Task: estimate the rev-vdW-DF2//r2SCAN+rVV10 result for the reaction H2O → OH* + H* (dissociative adsorption) on clean monoclinic HfO$_{2}$ ($\bar{1}$11) surface (A$_{cell}$ = 1.31 nm²) (remark: r2SCAN+rVV10 missed its lab check on barriers; a lower path may exist).
Answer: barrier height ΔE‡ referenced to the adsorbed reactant state 0.27 eV, energy of the activated complex with the isolated reactants taken as zero -1.04 eV and reverse barrier height 0.20 eV

Q: What does r2SCAN+rVV10 give for a C atom (bonded to 3 H and C; one of 2 alike) of intact adsorbed HNEt2 on adsorbate-free Mo (110) facet (coverage = 0.89/nm2)?
A: The shortest C–H bond is 1.09 Å, the longest C–H bond length is 1.10 Å, the C-C bond distance is 1.51 Å and the vertical distance above the highest heavy atom of the adsorbate-free surface is 3.5 Å.

Task: estimate the DLPNO-CCSD(T)/CBS//B3LYP-D4 plus ωB97M-V/SMD solvation result for the aqueous cleavage of the Si-C bond of SiF3-CH2F (a cluster model of a low-k film, as made or after a plasma) by HF (3 further explicit waters, etchant at 1 mol/L, associative path) (remark: this method missed its lab check).
Answer: largest free energy barrier at 25 °C measured from the reactants or any preceding on- or off-pathway minimum 135.9 kJ mol⁻¹ and log10 of the pseudo-first-order Eyring rate constant per bond in s⁻¹ at 25 °C and 1 mol/L etchant -11.0

Q: What does r2SCAN+rVV10//rev-vdW-DF2 give for the dissociation of adsorbed O$_{3}$ into O$_{2}$* and O* on Rh(211) bearing 1.7 hexafluoroacetylacetonate per nm² (1.78 nm² cell, hfac: hexafluoroacetylacetonate) (remark: the same calculation in rev-vdW-DF2 missed its lab check on clean surfaces' barriers; it may split as it lands; the layer has a lower arrangement that the search missed; the search may have missed a lower arrangement of the layer; the slab's lower magnetic state isn't used)?
A: The activation energy from the adsorbed reactant is 0.04 eV.

Q: What does LAK on r2SCAN geometries give for hexagonal SiC (4H, P6₃mc) containing 3.8×10²⁰ Sb atoms/cm³ in place of 0.781% of the C atoms (periodic supercell, dopant charge state q = 0, h site next to 4 Si, undoped r2SCAN cell parameters, site point group 3m, SOC not included) (remark: not checked against measurements; another form is close in energy, and other methods may prefer it; its carriers are neither clearly free nor bound; the valence band edge is ill-defined)?
A: The calculated in-gap impurity band centroid above the valence band edge is 0.23 eV, the calculated low-energy edge of the impurity band in the forbidden gap, measured from the VB top is 0.07 eV, the calculated energy above the VBM of the top of the impurity band in the bandgap is 0.33 eV, the degree of filling of the impurity band in the forbidden gap is 100 %, the degree of localisation on Sb of the impurity band in the gap is 27 % and the degree of localisation of the in-gap impurity band on the atoms neighbouring Sb is 10 %.

Task: estimate the DD-r2SCAN result for S on As's site next to a vacancy of As in zinc-blende GaAs (F-43m) (net spin 0 μB at charge +2 and 1 μB at charge +1) (remark: one charge is never the lowest (negative U); the pair isn't bound at some charges; the carrier changes its orbital on the way; one vibration describes it poorly; such barriers missed their lab check, and real ones can be far lower).
Answer: Marcus barrier for electron capture in charge state +2 0.03 eV, classical hole capture barrier at charge +1 from the configuration coordinate diagram 0.01 eV and hole capture barrier from Marcus theory (initial charge state +1) 0.00 eV

Q: What does RPBE//r2SCAN+rVV10 give for the etch step Cl2(g) → Cl (on a further Si) + Cl (on the site's own Si and its neighbour Si), with the surface's Si-Si and Si-Si parted (the first reaction of Cl2 near the Si-Si back bond of (*Si)(*SiH)2SiCl) on slab of Si(110) whose top-layer atoms are each capped with one H (A$_{cell}$ = 1.25 nm²) (remark: r2SCAN+rVV10 missed its lab check on barriers; a lower path may exist; another bond may react more easily)?
A: The ΔE‡ relative to the adsorbed reactants is 0.76 eV, the transition-state energy minus the sum of the isolated reactant energies is 0.92 eV, the activation energy of the reverse reaction is 0.74 eV and the overall activation barrier ΔE‡ (largest uphill difference between any state and a subsequent one) is 0.92 eV.

Q: What does DFT-r2SCAN give for a native B interstitial (B$_{\mathrm{i}}$) in zinc-blende boron nitride (charge +1, D2d symmetry, local vibrational mode: the highest of 2, mainly a stretch of B-B)?
A: The fraction of the mode's kinetic energy localized on the defect's B atom is 0.48, the proportion of the vibrational mode's kinetic energy localised on one boron atom 1.42 Å from the defect's boron is 0.48 and the vibration angle of the defect's B atom from a ⟨100⟩ direction is 4 deg.

Q: What does r2SCAN on r2SCAN+rVV10 geometries give for the reaction Si-C + CH3OH → Si-OCH3 + H-C of one molecule with one Si-C bond in hybrid organosilica glass (SiCOH) with CH$_{2}$ substituted for one in four bridging oxygens (simulation cell Si$_{32}$C$_{16}$O$_{48}$H$_{32}$) (at one 1.86 Å Si–C linkage selected for a low-energy saddle point, target Si bonded to 3 O and 1 C, leaving C to 2 H and 2 Si, with Si–C–X angles of 108°, 111° and 114°) (remark: barely checked against measurements; the glass is a bond-switching model; probably about 0.2 eV too low, to judge by coupled cluster on molecules)?
A: The relative TS energy ΔE$_{TS}$ (w.r.t. the gas-phase reactant and guest-free glass) is 1.77 eV and the E$_{TS}$ − E(lowest state of the molecule beside the bond) is 1.93 eV.

Task: estimate the DFT-r2SCAN result for a self-supporting film (orientation (10$\bar{1}$0), thickness 1.62 nm) of hexagonal NbSi$_{2}$ (niobium disilicide) (P6$_{2}$22) (23-layer slab, Si-terminated on both sides, outermost Si–Si interlayer spacing 0.66 Å before relaxation, transport along [1$\bar{2}$10] at 300 K, projected onto atomic spheres).
Answer: fraction of the ballistic conductance carried by layer 1 from the top (Si) 4.8 %, fraction of the ballistic conductance carried by layer 2 from the top (Si) 0.9 %, fraction of the ballistic conductance carried by layer 3 from the top (Nb) 17.6 %, fraction of the ballistic conductance carried by layer 4 from the top (Si) 1.1 %, fraction of the ballistic conductance carried by layer 5 from the top (Si) 0.9 % and fraction of the ballistic conductance carried by layer 6 from the top (Nb) 6.0 %

Q: What does DFT-r2SCAN give for cubic NaCl (table salt) (Fm$\bar{3}$m) (stretched along [110], otherwise unconstrained) (remark: past the first instability in r2SCAN)?
A: The energy relative to the unstrained structure at 22.5% tensile strain is 96.1 meV/atom, the energy relative to the unstrained structure at 25% tensile strain is 113.5 meV/atom, the energy relative to the unstrained structure at 25.6% tensile strain is 117.9 meV/atom, the energy relative to the unstrained structure at 26.2% tensile strain is 122.4 meV/atom, the energy relative to the unstrained structure at 27.5% tensile strain is 131.4 meV/atom and the energy relative to the unstrained structure at 28.1% tensile strain is 135.9 meV/atom.

Q: What does DFT-r2SCAN give for P trapped at a vacancy of Si in MoSi2 (I4/mmm) (P next to 5 Mo and 9 Si)?
A: The nearest P–Mo separation is 2.55 Å, the nearest P–Si separation is 2.59 Å and the off-center displacement of P from the vacancy at the nearest ideal Si site is 0.04 Å.

Q: What does PW6B95-D3(BJ)//ωB97X-D3(BJ) give for the gas-phase protolysis Sc(Me-amd)Cp2 + HI → Sc(Me-amd)CpI + CpH (Me-amd: N,N'-dimethylacetamidinate) (remark: the same calculation in ωB97M-V missed its lab check on transition metals' reaction enthalpies)?
A: The enthalpy change from reactants to products at 298 K is -18.9 kJ mol⁻¹.

Task: estimate the DFT-r2SCAN result for Pd segregant at the coincidence interface between Mo(110) and β-Si$_{3}$N$_{4}$(0001) (on the highest-compression Mo site, 1 solute per 1.05 nm², 15:2 surface-cell ratio, 19.5° in-plane rotation, Si$_{3}$N$_{4}$ under 3.6% and 1.5% strain) (remark: not checked against measurements; an idealized interface, with no sites tried inside the Si3N4).
Answer: solute binding energy relative to a substitutional site in bulk Mo, negative if bound -0.05 eV

Q: What does DFT-r2SCAN give for O vacancy in amorphous Ga–Sn–Zn–O with a cation ratio Ga:Sn:Zn of 1:2:4 (E$_{F}$ − E$_{CBM}$ = 0, Δμ = 0 with respect to ½O$_{2}$) (remark: a learned potential made the glass; not checked against measurements; some of its traps are shallow in r2SCAN, and may ionise in a larger cell)?
A: The formation energy spread (1σ) over sites at charge 0 is 0.58 eV.

Task: estimate the DFT-PBEsol result for a 2-atom Re cluster on Ir(111) (lowest form found, unreacted with the surface) (remark: the same calculation in r2SCAN+rVV10 missed its lab check).
Answer: E$_{b}$/n relative to isolated adatoms (positive = attractive) 0.36 eV, energy to remove one atom from the cluster as an isolated adatom 0.73 eV, formation energy per atom with respect to bulk metal 2.11 eV and cluster binding energy per atom with respect to atoms in vacuum (> 0 if bound) 6.67 eV